Relaxed structures from a DFT study of amorphous W36Si54C10; melt-quenched

They can include metastable forms, forms that only their symmetry keeps from distorting, and reference structures, such as a clean host or a free molecule. Many lattices were held, and may come from another functional. Learned potentials proposed many of the starting structures, and made any amorphous part.

A cell of the glass (14 C, 76 Si and 50 W atoms), relaxed in PBEsol with its volume free:
140
Lattice="12.5294 0 0 0 12.5294 0 0 0 12.5294" pbc="T T T"
Si 2.192 5.642 0.106
Si 3.543 10.635 0.114
Si 8.517 10.607 0.068
W 7.061 5.381 0.221
Si 0.976 11.722 0.305
Si 6.015 7.708 0.356
W 6.12 0.521 0.479
Si 8.581 0.478 0.645
W 5.083 3.302 0.562
Si 2.361 3.379 0.797
Si 12.312 6.183 0.799
Si 12.004 1.117 0.993
W 9.841 6.762 1.102
Si 1.608 8.88 1.161
W 4.324 5.878 1.617
Si 2.208 1.091 1.688
W 4.086 8.704 1.746
W 11.565 3.777 1.816
Si 10.185 9.451 1.752
Si 9.243 2.421 1.854
W 7.789 9.028 1.958
Si 4.933 11.208 2.041
Si 8.492 4.871 2.191
W 11.881 11.139 2.179
Si 7.346 11.505 2.178
W 2.345 11.104 2.31
W 1.551 5.252 2.448
Si 6.094 2.021 2.499
Si 6.684 6.867 2.484
W 12.12 8.08 2.658
Si 9.647 12.256 2.821
W 3.583 2.978 2.91
C 3.158 6.948 2.896
C 0.817 9.775 2.87
W 6.085 4.584 3.082
Si 11.194 5.791 3.117
Si 0.978 2.893 3.346
C 10.235 3.117 3.307
Si 3.978 0.452 3.374
W 11.476 1.4 3.433
Si 9.471 7.825 3.45
W 2.074 8.397 3.797
W 8.251 3.289 4.057
Si 3.655 5.322 4.131
Si 0.788 12.202 4.095
W 4.849 7.45 4.222
Si 3.84 9.977 4.205
W 6.214 10.498 4.216
Si 7.254 8.312 4.484
Si 6.868 0.698 4.551
Si 0.583 6.423 4.567
Si 11.056 11.282 4.629
Si 5.547 2.892 4.77
Si 9.165 5.504 4.802
C 5.149 12.467 4.843
W 11.264 3.973 4.906
Si 11.263 8.822 4.985
Si 3.038 1.99 5.111
W 9.254 0.408 5.263
W 1.896 4.212 5.294
C 11.051 1.763 5.455
Si 5.896 5.459 5.498
Si 8.278 10.424 5.903
W 9.173 7.767 5.98
Si 2.24 12.303 5.952
Si 11.164 6.206 6.231
Si 2.374 9.52 6.152
C 6.372 10.342 6.248
Si 9.492 2.79 6.279
W 2.499 6.987 6.352
W 4.461 11.117 6.414
Si 12.443 0.989 6.476
W 5.01 1.298 6.622
W 0.09 10.616 6.571
Si 4.351 3.73 6.712
Si 4.817 7.997 6.678
Si 0.282 8.079 6.765
C 1.317 5.341 6.92
Si 7.615 1.158 7.015
Si 0.198 3.728 7.036
Si 8.292 5.231 7.137
Si 10.675 12.152 7.212
Si 7.103 7.584 7.285
W 2.023 2.014 7.363
Si 10.306 9.679 7.418
C 4.096 6.444 7.702
W 10.523 4.305 8.023
W 5.932 5.408 8.032
Si 6.342 2.869 8.176
W 2.819 4.825 8.233
W 6.057 9.873 8.231
W 2.26 11.653 8.332
W 0.213 6.138 8.416
Si 10.241 6.836 8.425
C 4.047 10.666 8.391
W 8.617 11.551 8.395
Si 6.088 12.406 8.471
C 0.354 10.735 8.567
Si 11.094 2.025 8.674
Si 2.058 8.159 8.731
W 8.662 8.605 8.932
Si 3.75 1.28 8.987
C 2.646 2.889 9.132
W 12.064 8.857 9.158
Si 0.654 0.985 9.366
C 5.187 8.507 9.521
Si 7.993 1.141 9.635
W 0.607 3.42 9.576
Si 6.624 7.226 9.701
W 4.081 6.855 9.793
Si 9.098 3.166 9.866
Si 10.452 12.511 9.882
W 8.518 5.526 9.967
W 3.808 9.806 10.237
Si 6.336 4.194 10.314
Si 1.829 5.76 10.326
W 5.707 1.692 10.435
Si 11.093 5.002 10.385
Si 7.475 10.313 10.384
W 0.135 11.374 10.471
W 10.021 9.995 10.635
Si 2.593 12.198 10.714
Si 1.464 9.291 10.845
W 3.238 3.612 10.948
Si 12.31 6.949 10.911
Si 5.321 11.808 10.851
W 8.167 7.954 11.606
Si 10.282 1.532 11.712
Si 4.775 5.495 11.736
W 1.278 1.568 11.817
Si 12.046 3.431 11.881
C 8.943 5.976 11.894
Si 3.782 1.353 12.119
Si 3.397 7.641 12.143
Si 7.349 2.725 12.182
C 10.06 8.478 12.191
W 9.526 3.941 12.335
W 12.018 9.029 12.324
Si 10.942 11.513 12.429
W 6.071 10.185 12.487

A cell of the glass (14 C, 76 Si and 50 W atoms), relaxed in PBEsol with its volume free:
140
Lattice="12.5564 0 0 0 12.5564 0 0 0 12.5564" pbc="T T T"
W 4.229 1.855 0.086
W 2.788 7.222 0.06
Si 11.735 11.298 0.193
Si 8.946 3.065 0.355
W 4.197 9.669 0.497
Si 3.41 12.164 0.693
Si 9.62 0.002 0.863
Si 11.856 1.498 1.124
W 10.171 7.883 1.109
C 5.865 5.423 1.205
Si 7.598 8.527 1.214
Si 1.974 2.796 1.279
W 7.826 5.945 1.352
W 3.93 4.674 1.474
C 2.136 5.798 1.518
Si 10.362 5.302 1.603
W 5.347 7.433 1.624
Si 6.077 11.16 1.625
Si 1.052 11.832 1.839
Si 7.582 0.604 1.865
W 0.262 6.715 1.905
W 1.78 9.267 1.924
Si 5.549 2.866 1.957
W 12.242 3.656 2.231
Si 11.808 9.607 2.153
W 8.528 10.557 2.276
Si 5.002 0.604 2.412
Si 7.802 3.731 2.486
C 4.046 8.872 2.489
W 9.794 2.157 2.585
W 11.202 12.024 2.611
C 10.881 6.814 2.825
W 2.924 7.013 2.982
Si 2.729 0.595 3.07
C 10.387 4.138 3.168
Si 6.939 6.939 3.525
W 6.079 9.478 3.465
Si 1.085 5.203 3.715
Si 4.903 5.602 3.668
W 10.058 8.516 3.784
Si 8.967 0.218 3.863
Si 12.043 1.399 3.89
W 6.743 1.887 3.923
W 1.681 2.752 3.874
W 9.28 5.867 3.879
C 8.191 9.386 3.931
Si 1.941 10.939 3.897
Si 4.237 3.036 4.077
Si 1.117 8.439 4.165
Si 3.672 9.493 4.254
Si 6.448 11.95 4.418
Si 11.705 6.399 4.492
Si 11.607 10.459 4.609
Si 9.056 2.714 4.919
W 11.519 3.771 4.987
W 3.016 5.079 5.252
W 9.145 10.801 5.276
Si 2.358 0.18 5.534
Si 6.948 5.708 5.583
W 7.616 8.309 5.614
C 1.031 3.334 5.731
W 12.194 8.254 6.046
Si 5.483 1.741 6.064
Si 5.195 8.997 6.081
Si 9.278 4.919 6.196
Si 0.877 6.188 6.236
Si 9.877 7.442 6.184
W 1.029 10.737 6.216
W 8.268 0.79 6.258
W 0.247 1.434 6.304
W 2.777 8.062 6.282
Si 10.664 0.104 6.355
W 2.959 2.416 6.434
Si 4.9 4.052 6.517
Si 4.871 6.564 6.551
W 7.299 3.436 6.684
C 7.775 10.208 6.675
Si 6.249 11.614 6.747
Si 11.089 10.25 7.017
W 10.16 2.77 7.191
Si 3.27 10.565 7.304
W 11.218 5.667 7.509
W 0.802 4.047 7.602
Si 2.823 5.787 7.575
Si 7.859 7.116 7.922
Si 1.054 8.9 7.986
Si 0.553 12.103 8.148
Si 4.273 1.204 8.159
W 6.713 9.506 8.25
W 9.003 11.156 8.169
W 6.836 1.113 8.317
Si 1.777 1.672 8.551
Si 11.884 1.797 8.555
Si 3.673 3.576 8.599
W 8.546 4.811 8.728
W 5.747 5.047 8.665
Si 9.473 0.908 8.766
C 7.068 3.244 8.876
Si 3.068 7.781 8.921
W 4.891 11.57 8.889
C 7.037 11.534 9.03
Si 5.681 7.458 9.247
Si 10.054 6.72 9.481
Si 10.895 10.344 9.501
Si 8.796 8.891 9.581
Si 10.6 3.673 9.667
Si 12.439 5.326 9.677
Si 2.558 11.895 9.745
W 2.372 5.39 9.889
Si 4.455 9.429 9.954
Si 0.545 9.734 10.1
W 5.416 2.618 10.155
W 0.477 2.886 10.354
Si 12.336 12.532 10.446
W 8.377 2.384 10.471
Si 7.491 12.519 10.541
Si 7.097 5.915 10.728
Si 1.012 7.246 10.69
C 5.622 4.699 10.762
Si 2.918 3.076 10.913
W 9.856 12.028 11.004
Si 5.115 12.303 11.342
Si 10.778 1.728 11.449
W 6.335 8.582 11.463
W 9.423 5.248 11.585
Si 4.105 5.264 11.63
Si 8.657 7.629 11.684
Si 10.32 9.584 11.763
Si 1.699 1.186 11.989
W 1.548 11.151 11.952
Si 11.738 6.36 12.081
C 4.712 7.656 12.164
Si 6.734 1.435 12.29
Si 11.569 3.889 12.348
Si 7.902 10.644 12.331
C 5.903 10.735 12.272
W 0.097 8.733 12.408
C 2.247 9.23 12.363
W 6.598 3.928 12.494
W 1.296 4.83 12.451

A cell of the glass (14 C, 76 Si and 50 W atoms), relaxed in PBEsol with its volume free:
140
Lattice="12.527 0 0 0 12.527 0 0 0 12.527" pbc="T T T"
W 2.847 7.771 0.109
Si 6.713 9.259 0.185
Si 6.895 12.123 0.207
W 12.252 7.66 0.294
W 1.979 3.736 0.414
Si 9.728 7.13 0.47
W 9.314 11.188 0.456
Si 8.659 1.437 0.642
Si 4.503 0.395 0.914
W 6.459 2.89 0.906
W 4.327 5.242 0.965
C 2.65 9.801 1.024
Si 11.469 9.937 0.988
Si 1.994 1.176 1.181
Si 4.523 10.216 1.183
Si 6.764 5.468 1.28
Si 5.189 7.719 1.291
Si 1.271 6.092 1.369
Si 10.78 2.298 1.464
C 10.968 11.519 1.827
Si 12.253 0.409 1.98
Si 0.103 3.566 1.953
Si 9.114 9.073 2.062
W 3.968 2.414 2.223
W 7.146 10.776 2.197
Si 6.93 0.893 2.431
Si 11.34 6.394 2.376
Si 8.325 3.812 2.476
Si 0.362 8.749 2.647
Si 2.647 4.42 2.702
Si 3.305 7 2.685
Si 2.61 10.643 2.711
W 9.629 0.341 2.83
W 8.778 6.349 2.755
C 9.563 2.494 2.886
Si 5.789 3.924 3.171
C 12.095 4.854 3.163
Si 7.126 8.44 3.184
W 4.744 11.979 3.244
W 5.78 6.4 3.498
W 2.019 0.422 3.587
W 4.726 9.174 3.591
Si 11.038 10.757 3.583
C 12.185 7.445 3.788
C 9.862 9.366 3.796
C 3.877 1.392 3.903
W 1.253 5.956 4.153
Si 2.381 8.479 4.317
Si 10.409 7.693 4.446
W 0.783 10.56 4.427
C 7.706 6.819 4.529
Si 10.105 5.1 4.582
W 12.011 0.391 4.736
C 0.901 1.869 4.703
Si 10.078 2.477 4.659
Si 3.76 5.598 4.735
Si 8.356 10.091 4.705
W 7.284 12.472 4.657
W 2.584 3.091 4.841
Si 6.768 2.324 4.908
W 12.315 3.703 4.872
W 7.673 4.666 5.02
Si 5.721 10.724 5.323
Si 9.577 0.075 5.445
W 6.668 8.341 5.636
W 3.229 10.967 5.618
W 4.55 0.901 5.656
W 0.209 8.136 5.725
C 1.576 4.674 6.045
Si 4.154 8.425 5.955
Si 5.802 5.95 6.086
C 4.001 2.813 6.284
C 1.42 9.955 6.253
Si 11.392 10.599 6.341
W 2.304 6.792 6.525
W 8.582 2.142 6.642
Si 0.532 1.714 6.733
Si 8.385 6.642 6.667
C 2.988 0.065 6.799
Si 12.311 5.274 6.767
Si 6.619 0.412 7.014
W 3.762 4.694 7.05
Si 10.454 8.204 6.974
W 5.836 2.883 7.21
Si 10.943 3.049 7.166
W 9.012 10.34 7.237
W 1.028 11.726 7.304
W 10.942 0.368 7.485
Si 7.884 4.335 7.609
W 2.9 1.872 7.807
Si 4.508 10.526 7.796
W 2.366 9.148 7.851
Si 6.721 9.364 7.884
W 4.957 7.399 8.114
Si 8.63 0.18 8.311
W 12.521 7.207 8.27
W 1.648 4.63 8.418
Si 5.723 4.982 8.707
Si 12.425 9.725 8.673
Si 10.242 6.452 8.989
Si 2.69 6.825 9.058
W 6.437 11.56 9.055
Si 4.104 0.135 9.157
Si 6.897 1.661 9.168
Si 8.731 8.653 9.222
W 11.771 4.386 9.306
W 7.787 6.269 9.29
Si 11.144 1.913 9.427
Si 2.221 11.025 9.511
Si 10.189 11.247 9.457
Si 0.017 12.341 9.512
Si 4.733 2.682 9.551
Si 1.228 2.392 9.652
Si 9.271 4.319 9.697
Si 3.855 8.951 10.135
W 6.337 8.74 10.255
Si 11.573 7.941 10.438
W 1.448 8.64 10.479
Si 3.237 4.459 10.583
W 8.391 0.397 10.838
Si 8.017 10.495 10.767
W 1.178 5.926 10.879
Si 4.735 6.791 10.92
W 11.903 10.424 11.142
W 5.395 0.731 11.197
Si 7.645 2.795 11.205
W 5.794 4.543 11.179
Si 5.08 10.74 11.306
Si 2.863 0.085 11.378
W 10.221 2.786 11.511
Si 0.017 3.544 11.563
Si 11.065 5.557 11.583
Si 7.121 6.866 11.629
Si 9.778 9.06 11.575
Si 10.737 0.232 11.727
W 0.531 1.064 11.702
Si 4.198 2.762 12.189
W 8.563 5.016 12.207
Si 1.686 10.564 12.165
C 2.609 5.674 12.36
